Calculated properties

1. Si(001)–HfO₂ interface, added F atom (bonded to 1 Si at 1.67 Å and 1 Hf at 2.66 Å with an angle of 119°; 0.5 Å into the amorphous HfO2 from the interface) at an O vacancy with added F (charge +1; 0.5 Å into the amorphous HfO2 from the interface) in a stack: PBEsol ΔSCF on HSE06 geometries (remark: atoms' shifts narrowly missed their lab check; one small model of the interface) F 1s BE (vs. Si VBM, calibrated to one measured peak) 686.33 eV
2. W(110)-(2×1)-O (θ = 1/2, 3-fold hollow sites), F atom (bonded to 3 W of the surface) of reacted MoF6 (split into F5Mo (on O and W) and F (on W)), coverage 0.88 per nm²: r2SCAN ΔSCF on r2SCAN+rVV10 geometries (remark: its lab check passed, but had no case like this; other products may be lower) F 1s core-level binding energy relative to EF (calibrated against one experimental peak) 684.75 eV
3. bare Ir(111), F atom (bonded to Ta; 4.4 Å above the adsorbate-free surface's top heavy atom) of intact adsorbed TaF5, coverage 0.98 per nm²: r2SCAN ΔSCF on r2SCAN+rVV10 geometries (remark: its lab check passed, but had no case like this; a charge-transfer final state, so the main line may lie higher) F 1s core-level binding energy relative to EF (calibrated against one experimental peak) 684.11 eV
4. SiO2 on the polar faces of Al0.25Ga0.75N, added F atom (bonded to 2 Ga at 1.99 to 2.16 Å with an angle of 90°; 0.5 Å into the amorphous SiO2 from the interface at the metal face (0001) of Al0.25Ga0.75N) at a Ga dangling bond (backed by three N) with added F (charge 0; 0.2 Å into the Al0.25Ga0.75N from the interface at the metal face (0001) of Al0.25Ga0.75N) in a stack: PBEsol ΔSCF on HSE06 geometries (remark: atoms' shifts narrowly missed their lab check; one small model of the interface) F 1s BE referenced to the Al₀.₂₅Ga₀.₇₅N VBM (calibrated to a single experimental peak) 683.03 eV
5. fluorinated monoclinic HfO₂(1̄11) surface (18.3 F/nm²), surface F atom (bonded to 2 Hf, and to Zr of the adsorbate; 0.4 Å below the adsorbate-free surface's top heavy atom; F-Hf 2.13 to 2.18 Å, F-adsorbate Zr 2.26 Å) beside intact adsorbed Zr(NMe2)4, coverage 0.76 per nm²: r2SCAN ΔSCF on r2SCAN+rVV10 geometries (remark: its lab check passed, but had no case like this; the surface is metastable, as it has a lower form; a bond of the surface opens) EB(F 1s) (adsorbate-free surface E_vac = 0, calibrated to one experimental line) 693.35 eV
6. clean β-Si₃N₄(0001) surface, F atom (bonded to C, and to Si of the surface) of intact adsorbed octafluorocyclobutane, coverage 0.67 per nm²: r2SCAN ΔSCF on r2SCAN+rVV10 geometries (remark: its lab check passed, but had no case like this; the surface is metastable, as it has a lower form; at best metastable, as a reacted form is lower) EB(F 1s) (adsorbate-free surface E_vac = 0, calibrated to one experimental line) 694.83 eV
7. bare GaN(10-10), F atom (in F3S; bonded to S; F-S 1.56 Å; one of 2 alike) of reacted SF6 (split into F3S (on N), F (on N) and 2 × F (on Ga)), coverage 1.01 per nm²: HSE06 ΔSCF on r2SCAN+rVV10 geometries (remark: its lab check passed, but had no case like this; other products may be lower; less sure, as electrons probably drifted into a level that the hole pulls down) EB(F 1s) (adsorbate-free surface E_vac = 0, calibrated to one experimental line) 692.19 eV
8. bare TiN(100), F atom (bonded to Ti of the surface; one of 2 alike) of the adsorbed product of the step WF5* → WF4* + F* (earlier: WF6 dissociates at its bond to F), coverage 0.86 per nm²: PBEsol ΔSCF on r2SCAN+rVV10 geometries (remark: its lab check passed, but had no case like this; the product may have lower forms) F 1s core-level binding energy relative to EF (calibrated against one experimental peak) 683.92 eV
9. Si0.5Ge0.5(100)-(2×1), with one Cl on each dimer atom, F atom (bonded to Si of the surface; one of 3 alike) of reacted ClF3 (split into Cl (on Si) and 3 × F (on Si)), coverage 0.82 per nm²: r2SCAN ΔSCF on r2SCAN+rVV10 geometries (remark: one random arrangement of the alloy; other products may be lower) EB(F 1s) (adsorbate-free surface E_vac = 0, calibrated to one experimental line) 691.90 eV
10. HfO₂ (monoclinic, (001) orientation) on SiO₂ (amorphous), added F atom (bonded to 1 Si at 1.57 Å; 1.5 Å into the amorphous SiO2 from the interface) at an O vacancy with added 2 F (charge 0; 0.1 Å into the amorphous SiO2 from the interface) in a stack: PBEsol ΔSCF on HSE06 geometries (remark: atoms' shifts narrowly missed their lab check; one small model of the interface; atoms move off their sites) core-level F 1s binding energy (from the valence band maximum of monoclinic HfO2, calibrated to one measured line) 684.26 eV
11. Si(100)(2×1) with 0.5 ML OH and 0.5 ML H paired on each dimer, with OH confined to one side of the row, F atom (in a molecule with no bond to the surface; bonded to H; accepting an H bond from O, donating an H bond to O) of intact adsorbed HF, coverage 0.85 per nm²: PBEsol ΔSCF on r2SCAN+rVV10 geometries (remark: the surface is metastable, as it has a lower form) EB(F 1s) (adsorbate-free surface E_vac = 0, calibrated to one experimental line) 690.83 eV
12. InGaZnO₄ (amorphous, bare surface), F atom (in a molecule with no bond to the surface; bonded to C; one of 8 alike) of intact adsorbed octafluorocyclobutane, coverage 0.86 per nm²: r2SCAN ΔSCF on r2SCAN+rVV10 geometries (remark: its lab check passed, but had no case like this; one small patch, and a learned potential made the glass) EB(F 1s) (adsorbate-free surface E_vac = 0, calibrated to one experimental line) 693.97 eV
13. bare anatase-phase TiO₂ (101) substrate, F atom (bonded to Si, and to Ti of the surface; one of 2 alike) of intact adsorbed SiF4, coverage 0.86 per nm²: r2SCAN ΔSCF on r2SCAN+rVV10 geometries (remark: its lab check passed, but had no case like this; at best metastable, as a reacted form is lower) EB(F 1s) (adsorbate-free surface E_vac = 0, calibrated to one experimental line) 691.34 eV
14. o-Hf₀.₅Zr₀.₅O₂ layer with TiN(111) contacts on both sides and a surplus of 5.6 O atoms per nm², added F atom (bonded to 1 Ti at 2.12 Å and 2 Zr at 2.14 to 2.25 Å; 2.1 Å into the orthorhombic Hf0.5Zr0.5O2 from the electrode's outer plane that the polarization points away from) at interstitial F (2.1 Å into the orthorhombic Hf0.5Zr0.5O2 from the electrode's outer plane that the polarization points away from) in a stack: PBEsol ΔSCF on r2SCAN geometries (remark: atoms' shifts narrowly missed their lab check; one small model of the interface; the oxide has a head-to-head domain wall; the oxide's binding energies are probably too high) F 1s BE (vs. EF, calibrated to one measured line) 685.79 eV
15. clean In₂O₃(111) (bixbyite, space group Ia-3), F atom (bonded to 2 In of the surface) of reacted XeF2 (split into FXe (on O) and F (on In)), coverage 0.56 per nm²: PBEsol ΔSCF on r2SCAN+rVV10 geometries (remark: its lab check passed, but had no case like this; other products may be lower) EB(F 1s) (adsorbate-free surface E_vac = 0, calibrated to one experimental line) 688.61 eV
16. fluorinated wurtzite ZnO(101̄0) with 11.9 F per nm², F atom (bonded to C; one of 6 alike) of intact adsorbed hexafluoroacetylacetone (enol), coverage 0.75 per nm²: HSE06 ΔSCF on r2SCAN+rVV10 geometries (remark: its lab check passed, but had no case like this; the surface is metastable, as it has a lower form; at best metastable, as a reacted form is lower; a bond of the surface opens) EB(F 1s) (adsorbate-free surface E_vac = 0, calibrated to one experimental line) 694.75 eV
17. bare AlN(101̄0) surface, F atom (bonded to Al of the surface) of reacted BF3 (split into BF2 (on Al and N) and F (on Al)), coverage 1.08 per nm²: HSE06 ΔSCF on r2SCAN+rVV10 geometries (remark: its lab check passed, but had no case like this; other products may be lower) EB(F 1s) (adsorbate-free surface E_vac = 0, calibrated to one experimental line) 689.10 eV
18. germanium (100) surface in the 2×1 reconstruction with one hydrogen atom bonded to each dimer atom, F atom (bonded to Ge of the surface; F-surface Ge 1.79 Å) of reacted XeF2 (split into Xe (with no bond to the surface) and 2 × F (on Ge)), coverage 0.78 per nm²: r2SCAN ΔSCF on r2SCAN+rVV10 geometries (remark: its lab check passed, but had no case like this; other products may be lower) EB(F 1s) (adsorbate-free surface E_vac = 0, calibrated to one experimental line) 689.17 eV